First-principles data

* the gas-phase dissociation InFI → InF + I: CCSD(T)//ωB97X-D3(BJ) (remark: not checked against measurements) bond cleavage energy at 0 K 0.62 eV
* gas-phase dissociation SiH3(NHMe) → SiH2(NHMe) + H: PBE0-D3(BJ)//ωB97X-D3(BJ) (remark: not checked against measurements) bond cleavage energy at 0 K 3.60 eV
* vapor-phase elimination of atomic F from ZrF3 to give ZrF2: CCSD(T)//ωB97X-D3(BJ) (remark: not checked against measurements; a ground state's spin is unsure) bond cleavage energy at 0 K 6.97 eV
* gas-phase dissociation RhCp(CO)(N2) → RhCp(N2) + CO: PBE0-D3(BJ)//ωB97X-D3(BJ) (remark: not checked against measurements; a ground state's spin is unsure) bond cleavage energy at 0 K 2.26 eV
* the gas-phase dissociation Hf(NMe2)2(OH)2 → Hf(NMe2)(OH)2 + NMe2: PBE0-D3(BJ)//ωB97X-D3(BJ) (remark: not checked against measurements) bond cleavage energy at 0 K 3.80 eV
* the gas-phase dissociation B(allyl)Cl2 → BCl2 + allyl: PBE0-D3(BJ)//ωB97X-D3(BJ) (remark: not checked against measurements) bond cleavage energy at 0 K 3.64 eV
* loss of C2H4 from WOCl4(C2H4) to give WOCl4 in the gas phase: PBE0-D3(BJ)//ωB97X-D3(BJ) (remark: not checked against measurements) bond cleavage energy at 0 K 0.27 eV
* the gas-phase dissociation MgCp(SH) → MgCp + SH: PBE0-D3(BJ)//ωB97X-D3(BJ) (remark: not checked against measurements) bond cleavage energy at 0 K 3.54 eV
* the gas-phase dissociation HfCl(OMe)3 → HfCl(OMe)2 + OCH3: r²SCAN-D4//ωB97X-D3(BJ) (remark: not checked against measurements) bond cleavage energy at 0 K 4.94 eV
* gas-phase dissociation tBu-dad → (CH3)2CNCHCHNC(CH3)3 + CH3, parent molecule: 1,4-di-tert-butyl-1,4-diazabutadiene: PBE0-D3(BJ)//ωB97X-D3(BJ) (remark: not checked against measurements) bond cleavage energy at 0 K 2.62 eV
* the gas-phase dissociation GeMe2Br2 → GeMeBr2 + CH3: ωB97M-V//ωB97X-D3(BJ) (remark: not checked against measurements) bond cleavage energy at 0 K 3.29 eV
* gas-phase dissociation HfCl4(NMe3) → HfCl4 + NMe3: PBE0-D3(BJ)//ωB97X-D3(BJ) (remark: not checked against measurements) bond cleavage energy at 0 K 1.02 eV
* the gas-phase dissociation TaF5(NMe3) → TaF4(NMe3) + F: PBE0-D3(BJ)//ωB97X-D3(BJ) (remark: not checked against measurements) bond cleavage energy at 0 K 6.10 eV
* gas-phase dissociation Htfac → CF3C(OH)CHCO + CH3, parent molecule: trifluoroacetylacetone (enol): B2GP-PLYP-D3(BJ)//ωB97X-D3(BJ) (remark: not checked against measurements) bond cleavage energy at 0 K 3.76 eV
* loss of N2 from W(CO)2(N2) to give W(CO)2 in the gas phase: ωB97M-V//ωB97X-D3(BJ) (remark: not checked against measurements) bond cleavage energy at 0 K 1.18 eV
* vapor-phase elimination of atomic O from MoO2ClI to give MoOClI: CCSD(T)//ωB97X-D3(BJ) (remark: not checked against measurements; some of this molecule's thresholds have a large triples correction) bond cleavage energy at 0 K 6.14 eV
* loss of H2O from NbCl5(OH2) to give NbCl5 in the gas phase: PBE0-D3(BJ)//ωB97X-D3(BJ) (remark: not checked against measurements) bond cleavage energy at 0 K 0.59 eV
* gas-phase dissociation GaMe2(AsH3) → GaMe2 + AsH3: B2GP-PLYP-D3(BJ)//ωB97X-D3(BJ) (remark: not checked against measurements) bond cleavage energy at 0 K 0.25 eV
* vapor-phase elimination of atomic H from NH2OH to give HONH, parent molecule: hydroxylamine: PBE0-D3(BJ)//ωB97X-D3(BJ) (remark: not checked against measurements) bond cleavage energy at 0 K 3.41 eV
* gas-phase dissociation Se(NH2)(OiPr) → Se(OiPr) + NH2: CCSD(T)//ωB97X-D3(BJ) (remark: not checked against measurements) bond cleavage energy at 0 K 2.56 eV
* gas-phase dissociation MoCpBr2 → MoBr2 + Cp: B2GP-PLYP-D3(BJ)//ωB97X-D3(BJ) (remark: not checked against measurements) bond cleavage energy at 0 K 4.02 eV
* gas-phase dissociation BCl(NMe2)2 → BCl(NMe2) + NMe2: B2GP-PLYP-D3(BJ)//ωB97X-D3(BJ) (remark: not checked against measurements) bond cleavage energy at 0 K 4.71 eV
* gas-phase dissociation AlF3(PMe3) → AlF2(PMe3) + F: ωB97M-V//ωB97X-D3(BJ) (remark: not checked against measurements) bond cleavage energy at 0 K 7.14 eV
* gas-phase dissociation BaMe2 → BaMe + CH3: ωB97M-V//ωB97X-D3(BJ) (remark: not checked against measurements) bond cleavage energy at 0 K 2.15 eV